Ce₂Co₇B₃ in No. 191 was studied in r2SCAN meta-GGA, where its logarithmic derivative of the magnetic moment with respect to volume equals 1.80 and its bulk modulus equals 187 GPa.
Ni5Ir2Ga in Fmmm was studied in r2SCAN meta-GGA, where its reflectivity for light of wavelength 450 nm equals 62 %, its reflectivity for light of wavelength 550 nm equals 66 %, its reflectivity for light of wavelength 633 nm equals 67 % and its reflectivity for light of wavelength 650 nm equals 67 %.
Sb₅O₆(PO₄) in No. 19 was studied in HSE06 hybrid DFT, where its calculated direct gap E_g^dir equals 4.33 eV, its calculated band gap including spin-orbit coupling equals 4.26 eV and its calculated lowest direct bandgap including spin-orbit interaction equals 4.26 eV.
Within r2SCAN meta-GGA, Pd4Cu3As in I4/mmm is found to have an average interband dielectric loss factor ε″ over the 800–2500 nm band of 34.